Calculated properties

When rhombohedral Mg2PCl (R3m) is calculated with PBE+D3(BJ) (remark: doubtful: the gap is so narrow that the bands may be inverted), the hole mass (harmonic mean over directions) is 0.359 m_e.

We ran SevenNet-0+D3(BJ) (machine-learned potential) on monoclinic GeSi2N4 (Pm) (-0.8% [001] uniaxial strain) and found that its volume is 11.0 Å³ per atom.

We ran PBEsol on trigonal GaAlN2 (P3m1) (+1.5% (0001) biaxial strain) and found that its lattice constant a is 3.194 Å, its lattice constant c is 15.16 Å, its density is 4.638 g/cm³, its mean distance to the nearest neighbour is 1.921 Å, its shortest distance from N to its first shell of neighbours is 1.900 Å and its longest distance from N to its first shell of neighbours is 1.967 Å.

When orthorhombic BaSrTi2O6 (Imm2) (+2.4% (010) biaxial strain) is calculated with PBE, the mean electron mass is 0.90 electron masses.

When a sheet of BSb (+1% biaxial strain in its plane) is calculated with PBEsol, the energy relative to the unstrained cell is 4.790 meV/atom and the mean in-plane stress, positive in tension is 1.256 N/m.

When tetragonal KLaRu2O6 (I-42m) (+0.75% (001) biaxial strain) is calculated with r²SCAN, the strain normal to the (001) plane is -0.524 %.

We ran BLYP on trigonal InScN2 (P3m1) and found that its theoretical smallest direct gap is 1.361 eV.

We ran PBEsol on cubic BaSrFeBiO6 (F-43m) (under 4 GPa pressure) (remark: not the ground state; doubtful) and found that its density of states within about 0.2 eV of the Fermi level is 0.172 states/eV per atom and its spin polarisation near the Fermi level is -81.84 %.

When TiSn3O8 (Immm) (-4.5% uniaxial strain along [100], other dimensions held) is calculated with rigid-ion Morse (force field), the lowest optical phonon at the zone centre (negative if imaginary) is 135.5 cm⁻¹.

When rhombohedral HgZnS2 (R-3m) is calculated with PBE, the density is 7.167 g/cm³, the mean distance to the nearest neighbour is 2.625 Å, the lattice constant a is 3.764 Å, the lattice constant c is 18.70 Å and the mean distance from the Hg site to its 6 nearest neighbours is 2.784 Å.

We ran LDA on MnP-type NiSi (Pnma) (-1% biaxial strain in the (001) plane) (remark: doubtful) and found that its energy relative to the unstrained cell is 2.580 meV/atom.

We ran PBEsol on monoclinic Pd3Ni5Si8 (Cm) ([001] axis strained by +3%, remaining dimensions unchanged) and found that its density of states within about 0.4 eV of the Fermi level is 0.319 states/eV per atom.